{"compound": "Si vacancy with added H near the interface of SiO2 on 4H-SiC(11-20)", "system": "2.3 Å on the 4H-SiC side of interface 1", "method": "DFT-r2SCAN", "remark": "one site in one model; the passivant doesn't stay bonded at the defect; the defect moves or rebonds away from this site; its rebonding leaves an atom further out short of a bond; its depth differs with its charge; the same calculation in HSE06 missed its lab check", "Fermi level above the 4H-SiC VBM at which charge states +2 and +1 have equal formation energy [eV]": 0.23, "Fermi level above the 4H-SiC VBM at which charge states +1 and 0 have equal formation energy [eV]": 1.21, "Fermi level above the 4H-SiC VBM at which charge states 0 and -1 have equal formation energy [eV]": 1.62}